Simulation summary

- IrNb2Ge2 (space group P4/mbm): MACE-MPA-0 (machine-learned potential) polycrystalline shear modulus in the Voigt-Reuss-Hill approximation 68.03 GPa, isotropic Young's modulus in the Voigt–Reuss–Hill (VRH) scheme 181.6 GPa, second-order elastic constant C11 280.1 GPa, second-order elastic constant C12 170.9 GPa, second-order elastic constant C13 154.3 GPa, second-order elastic constant C33 186.8 GPa
- CdCoRuV (space group P4mm): PET-OMat-S (machine-learned potential) polycrystalline shear modulus in the Voigt-Reuss-Hill approximation 63.69 GPa, isotropic Young's modulus in the Voigt–Reuss–Hill (VRH) scheme 167.4 GPa, second-order elastic constant C11 250.3 GPa, second-order elastic constant C12 103.9 GPa, second-order elastic constant C13 124.2 GPa, second-order elastic constant C33 168.5 GPa